We ran GGA-PBEsol on MoRuNb2 (No. 123) and found that its density of states N(E) averaged over approximately EF ± 0.2 eV is 0.477 states/eV per atom, its average vF is 3.971 10⁵ m/s, its Poisson's ratio (Hill) is 0.324, its polycrystalline longitudinal sound velocity is 6.144 km/s, its isotropic aggregate VS is 3.138 km/s and its elastic Debye temperature θD is 416.5 K.
When CdCePO (No. 166) (lattice parameters set to CeZnPO values) is calculated with BEEF-vdW, the density of states N(E) averaged over approximately EF ± 0.2 eV is 1.281 states/eV per atom, the degree of spin polarisation around EF is 91.80 % and the largest on-site spin moment is 0.848 μB.